First-principles data

## Li$_{3}$Be$_{2}$Rh$_{2}$F$_{13}$ (space group P3)
the learned potential PET-MAD, at its own relaxed structure and not DFT's results
volume after relaxation with a machine learning potential: 11.87 Å^3/atom
formation energy from a machine learning potential at its own optimized geometries: -2.674 eV atom⁻¹
energy relative to competing phases from a machine-learning potential at its own optimized geometries: 71 meV per atom

## BaSrPtAs (space group P4/nmm)
the learned potential PET-MAD, at its own relaxed structure and not DFT's results
volume after relaxation with a machine learning potential: 28.02 Å^3/atom
formation energy from a machine learning potential at its own optimized geometries: -0.958 eV atom⁻¹
energy relative to competing phases from a machine-learning potential at its own optimized geometries: 266 meV per atom